First-principles data

compound, space group, case, method, result, observed
Co₂O₃, "Fddd, no. 70", -, r2SCAN meta-GGA, density ρ 6.02 g cm⁻³; energy above the lowest-energy combination of other phases 119 meV/atom; cohesive energy per atom 4.80 eV per atom, Co2O3 (phase not stated): density 5.18 g/cm³ (288 to 298 K)
Ag₃ScSb₂S₆, "R3̄, no. 148", Pd_Ag, "the study of a defect (r2SCAN, against HSE06's band edges, with one trapped carrier's self-interaction removed)", defect formation energy at mid-gap under the most favorable growth conditions 0.61 eV, -
Mg2Zn9GaSe12, Pm, -, r2SCANh, density ρ 4.86 g cm⁻³; energy above the lowest-energy combination of other phases 60 meV/atom, -
SrB₇C₂N₄H₃, "P1, no. 1", -, HSE06 hybrid DFT, magnetic moment 0.00 Bohr magnetons per atom, -
Te2SO7, Pmn21, -, HSE06 hybrid DFT, calculated energy gap 4.63 eV, -
RbBa₇Zr₈O₂₄, "Pm3̄m, no. 221", -, r2SCAN meta-GGA, magnetic moment 0.00 Bohr magnetons per atom, -
MoIn₂₆SnP₂₆, "F4̄3m, no. 216", -, r2SCAN+rVV10, density ρ 4.77 g cm⁻³; energy above the lowest-energy combination of other phases 130 meV/atom; cohesive energy per atom 3.38 eV per atom, -
Ni₂TlPb₂Bi₄, "Pmn2₁, no. 31", "(011)-oriented surface, no spin", r2SCAN meta-GGA, surface energy γ 0.16 J/m^2, -
La₆Ce₃N₁₀, "R3̄m, no. 166", -, r2SCAN meta-GGA, modulus of rigidity (G) 27 GPa; E 77 GPa, -
ThGa₃, "P6₃/mmc, no. 194", (101̄1)-oriented surface, r2SCAN meta-GGA, surface energy γ 1.08 J/m^2, -
Ti12Si17As7, Amm2, -, r2SCAN meta-GGA, heat of formation -0.61 eV per atom, -
Ba₈Ru₇O₂₄, "P3̄m1, no. 164", -, r2SCAN meta-GGA, calculated Eg^dir 0.50 eV, -
YAgSb₂, "P4/nmm, no. 129", -, r2SCAN meta-GGA, heat of formation -0.70 eV per atom, -
UCoGeH₂, "P6₃/mmc, no. 194", -, GGA-PBEsol, V/N 10.8 Å³ per atom, -
Zn₃SeO₆, "R3̄, no. 148", -, r2SCAN+rVV10, magnetic moment 0.00 Bohr magnetons per atom, -
MnCo4Al5, P4/m, neutral Mn vacancy, r2SCAN meta-GGA, M_tot(with vacancy) − M_tot(pristine) -2.95 μB, -